First-principles data

At the HSE06 on r2SCAN geometries level, an O atom (bonded to 3 In and 1 Zn; 2.42 Å from the defect) at an O vacancy (charge +2; the missing O was bonded to 2 In, 1 Ga and 1 Zn; nearest metals In at 2.3 Å, Zn at 2.4 Å, In at 2.5 Å, Ga at 2.8 Å and Zn at 3.3 Å) in InGaZnO4 in the amorphous phase (remark: such values missed their lab check; a learned potential made the glass) shows a quadrupole coupling C_Q of ¹⁷O of 2.58 MHz.
At the r2SCAN level, an O atom (bonded to 3 In and 1 Ga; 2.92 Å from the defect) at an O vacancy holding one H (charge -1; as H on metal; the missing O was bonded to 1 In, 1 Ga and 1 Zn; nearest metals Zn at 1.9 Å, In at 2.2 Å, Ga at 2.4 Å, Ga at 3.0 Å and Ga at 3.4 Å) in amorphous In-Ga-Zn oxide (In:Ga:Zn = 2:1:1) (remark: such values missed their lab check; a learned potential made the glass; metals trap two of the electrons, and in HSE06 such forms are almost never as stable as charge +1; includes a lasting rearrangement of the glass) shows a quadrupole coupling C_Q of ¹⁷O of -2.64 MHz and a field-gradient asymmetry η of 0.86.
According to HSE06 on r2SCAN geometries, an O atom (bonded to 4 In; 3.93 Å from the defect) at interstitial H (charge -1; as a hydroxyl; nearest metals In at 2.6 Å, In at 2.7 Å, In at 2.8 Å, In at 2.9 Å and In at 3.0 Å) in In2O3 in the amorphous phase (remark: such values missed their lab check; a learned potential made the glass; metals trap two of the electrons, and in HSE06 such forms are almost never as stable as charge +1; includes a lasting rearrangement of the glass) has a quadrupole coupling C_Q of ¹⁷O of 2.99 MHz.
At the r2SCAN level, an O atom (bonded to 3 In and 1 Ga; 3.78 Å from the defect) at an O vacancy (charge 0; the missing O was bonded to 3 In and 1 Zn; nearest metals In at 1.7 Å, In at 2.1 Å, Zn at 2.4 Å, In at 2.7 Å and Zn at 3.1 Å) in amorphous mixed oxide of indium, gallium and zinc in the atomic proportions 4:2:3 (remark: such values missed their lab check; a learned potential made the glass; it may ionize in a larger cell) shows a quadrupole coupling C_Q of ¹⁷O of 3.06 MHz and a field-gradient asymmetry η of 0.60.
At the r2SCAN level, an O atom (bonded to 3 Ga at 1.83 to 1.95 Å) in amorphous mixed oxide of indium, gallium and zinc in the atomic proportions 1:2:1 (quenched sample no. 2, free of defects) (remark: such values missed their lab check; a learned potential made the glass) shows a quadrupole coupling C_Q of ¹⁷O of 4.99 MHz and a field-gradient asymmetry η of 0.29.
At the LAK on r2SCAN geometries level, an O atom (bonded to 2 In, 1 Ga and 1 Zn; 2.43 Å from the defect) at an O vacancy holding one H (charge -1; as H on metal; the missing O was bonded to 2 In and 2 Ga; nearest metals In at 2.0 Å, In at 2.3 Å, Ga at 2.3 Å, Ga at 2.3 Å and In at 2.9 Å) in amorphous mixed oxide of indium, gallium and zinc in the atomic proportions 3:2:1 (remark: such values missed their lab check; a learned potential made the glass; it may ionize in a larger cell; metals trap two of the electrons, and in HSE06 such forms are almost never as stable as charge +1) shows a quadrupole coupling C_Q of ¹⁷O of -2.98 MHz.
At the HSE06 on r2SCAN geometries level, an O atom (bonded to 1 In and 2 Ga; 3.94 Å from the defect) at an O vacancy (charge +2; the missing O was bonded to 1 In and 3 Ga; nearest metals In at 2.0 Å, Ga at 2.2 Å, Ga at 2.4 Å, Ga at 2.8 Å and Ga at 3.3 Å) in amorphous InGaO_x (In/Ga = 1/5) (remark: such values missed their lab check; a learned potential made the glass; includes a lasting rearrangement of the glass) shows a quadrupole coupling C_Q of ¹⁷O of 5.23 MHz.
According to HSE06 on r2SCAN geometries, an O atom (bonded to 3 Ga and 1 Zn; 2.61 Å from the defect) at an O vacancy (charge +2; the missing O was bonded to 2 Ga and 2 Zn; nearest metals Ga at 2.2 Å, Ga at 2.4 Å, Zn at 2.5 Å, Zn at 2.7 Å and Ga at 3.0 Å) in amorphous GaZnO_x (Ga/Zn = 5/1) (remark: such values missed their lab check; a learned potential made the glass; includes a lasting rearrangement of the glass; the sign means little, as η is near 1) has a quadrupole coupling C_Q of ¹⁷O of 4.60 MHz.
At the HSE06 on r2SCAN geometries level, an O atom (bonded to 2 In and 2 Ga; 3.86 Å from the defect) at an O vacancy holding two H (charge 0; as two H on metals; the missing O was bonded to 3 In; nearest metals In at 1.9 Å, In at 2.1 Å, In at 2.1 Å, In at 3.7 Å and In at 3.7 Å) in amorphous InGaO_x (In/Ga = 3/1) (remark: such values missed their lab check; a learned potential made the glass; the sign means little, as η is near 1) shows a quadrupole coupling C_Q of ¹⁷O of -2.98 MHz.
According to HSE06 on r2SCAN geometries, an O atom (of a hydroxyl; neighbours Zn at 2.06 Å (which has 4 O), Zn at 2.07 Å (4 O), Zn at 2.09 Å (4 O); H at 0.970 Å; 0.97 Å from the defect) at interstitial H (charge +1; as a hydroxyl; nearest metals Zn at 2.4 Å, Zn at 2.5 Å, Zn at 2.5 Å, Zn at 2.6 Å and Zn at 2.7 Å) in amorphous InZnO_x (In/Zn = 1/5) (remark: such values missed their lab check; a learned potential made the glass; includes a lasting rearrangement of the glass) has a quadrupole coupling C_Q of ¹⁷O of -6.34 MHz and a field-gradient asymmetry η of 0.45.
According to r2SCAN, an O atom (bonded to 2 In, 1 Ga and 1 Zn; 2.91 Å from the defect) at an O vacancy (charge 0; the missing O was bonded to 2 In and 2 Zn; nearest metals Zn at 1.6 Å, Zn at 1.7 Å, In at 1.9 Å, In at 2.6 Å and Ga at 3.4 Å) in amorphous mixed oxide of indium, gallium and zinc in the atomic proportions 2:1:2 (remark: such values missed their lab check; a learned potential made the glass; the sign means little, as η is near 1) has a quadrupole coupling C_Q of ¹⁷O of -2.63 MHz and a field-gradient asymmetry η of 1.
At the r2SCAN level, an O atom (bonded to 1 Ga and 3 Zn at 1.88 to 2.05 Å) in amorphous GaZnO_x (Ga/Zn = 1/2) (quenched sample no. 2, free of defects) (remark: such values missed their lab check; a learned potential made the glass; the sign means little, as η is near 1) shows a quadrupole coupling C_Q of ¹⁷O of 2.26 MHz and a field-gradient asymmetry η of 0.97.